Computed values

amorphous InGaZnO₄ quenched at 270 K/ps, O atom (bonded to 2 In, 1 Ga and 1 Zn; 3.45 Å from the defect) at an O vacancy (charge +2; the missing O was bonded to 2 In and 2 Zn; nearest metals Zn at 1.6 Å, Zn at 1.9 Å, In at 2.5 Å, In at 2.6 Å and Ga at 3.0 Å) by r²SCAN (remark: not checked against measurements; a learned potential made the glass; includes a lasting rearrangement of the glass; without the cell's charged background, about 0.2 eV higher per unit of positive charge; with the core hole its sign may differ) -> O 1s XPS binding energy shift (initial-state approximation) referenced to the mean of all O sites in the defect-free film 0.33 eV, O 1s binding energy shift in the initial-state approximation, relative to the same atom without the defect -0.02 eV